With transition-state theory on HSE06-D3(BJ)//r2SCAN+rVV10 with a CCSD(T) cluster correction, we obtain for the reaction OH* + NH3 → NH2* + H2O (surface group's replacement) on α-cristobalite SiO₂(101) slab with 4.9 single Si–OH groups per square nanometer of surface (A_cell = 1.63 nm²) (remark: not checked against measurements; a higher saddle may lie on the way) a log10 of the rate constant of crossing the barrier in s⁻¹ (from the adsorbed state, 300 °C) of -5.3 and a log10 of the rate constant of crossing the barrier in s⁻¹ (from the adsorbed state, 400 °C) of -2.9.